PbHgTe2 (space group C2/m, No. 12), R-3m ordered phase / MACE-MPA-0 (machine-learned potential) / atomic volume: 32.8 A^3/atom